Simulation summary

La$_{2}$Pd$_{2}$GeP in P-6m2 by r2SCAN -> real part of the dielectric constant at a wavelength of 633 nm 2.5, ε$_{2}$ at 633 nm 13
Mg5Zn3 in C2/m by r2SCAN -> number of electrons in occupied 3d states per Zn atom 10, normalized first moment of the occupied Zn 3d projected density of states about E$_{F}$ -7.65 eV
YCr2O6 in P-31m by r2SCAN+U -> volume per atom 11.3 Å3/atom
CaMg4Rh2 in P42/mnm by r2SCAN -> density of states at the Fermi energy 0.34 per eV per atom
Au7InGe2 in I4/mmm by r2SCAN -> DOS at E$_{F}$ with SOC 0.36 per eV per atom
Rb2SrPuBr8 in P-1 by r2SCAN+U -> heat of formation -1.93 eV/atom
LaNi$_{2}$Ge in Pmma by r2SCAN -> calculated VBM–CBM gap 0.00 eV
Ge$_{2}$ON$_{2}$ in Cmc2$_{1}$ by r2SCAN -> K/μ 1.30, longitudinal sound velocity 6.16 km/s, S-wave velocity V$_{S}$ 3.80 km/s, average sound velocity 4.19 km/s, Debye temperature (Θ$_{D}$) 520 K, minimum lattice contribution to the thermal conductivity 1.3 W/m-K
Na$_{2}$U$_{3}$S$_{8}$ in C2/m by r2SCAN+rVV10 -> magnetization 0.066 T
Ba$_{3}$CrN$_{3}$ in P6$_{3}$/m by r2SCAN -> reflectivity (450 nm) 21 %, reflectivity (550 nm) 27 %, reflectivity (633 nm) 23 %, reflectivity (650 nm) 23 %
Ti$_{2}$MnAl in P4/mmm by r2SCAN -> ρλ along the worst axis 33.6 ×10⁻¹⁶ Ω m²
FeScO3 in Pnma by r2SCAN+U -> formation energy relative to the convex hull 49 meV/atom, volumetric mass density 4.79 g/cm³